DFT results

Within DFT-PBE, lanthanum orthoniobate (space group Cmmm, orthorhombic) is found to have a direction-averaged hole mass mh (harmonic mean) of 1.345 m₀. Within DFT (LDA), ordered AlP0.5Sb0.5 (space group R3m, rhombohedral) ((0001)-plane biaxial strain: +1%) is found to have a strain energy of 2.218 meV per atom and a mean biaxial stress (tension positive) of 1.448 GPa. Within DFT-PBE, lead metaantimonate (space group P-31m, trigonal) (at p = 6 GPa) is found to have a static dielectric constant ε0 of 13.7. A sheet of Ga2Sb2S3Te2Se was studied in AM05 (remark: doubtful), where its conduction band minimum below the vacuum level equals 3.83 eV. A sheet of BN was studied in HSE06@PBE, where its conduction band minimum below the vacuum level equals 0.98 eV. PbAu2O4 (space group I41/a) was studied in PW91, where its enthalpy of formation equals -0.55 eV atom⁻¹. Within PET-MAD-S 1.6 (machine-learned potential), Ga2AlP2Sb (space group P3m1, trigonal) (in the Ga2AlAs2Sb lattice) is found to have an elastic modulus C44 of 35.36 GPa, a Voigt-Reuss-Hill Poisson ratio ν_VRH of 0.193, a longitudinal sound speed in the polycrystalline material of 5.037 km s⁻¹, a vt (polycrystal) of 3.107 km s⁻¹ and a Debye characteristic temperature from elastic data of 349.8 K. Within r2SCAN+rVV10, monoclinic indium(II) selenide ((001)-plane biaxial strain: +1.2%) is found to have a strain energy of 1.555 meV per atom and a mean biaxial stress (tension positive) of 0.749 GPa.